Calculated properties

HSE06 hybrid DFT predicts that PbSi$_{6}$C in P3m1 has a calculated band gap of 0.00 eV.